Calculated properties

HSE06 hybrid DFT run on TlBa₂TaO₆ in Fm3̄m finished: calculated direct band gap = 4.19 eV
r2SCAN meta-GGA run on AlAsO4 in P21212 finished: calculated direct band gap = 2.52 eV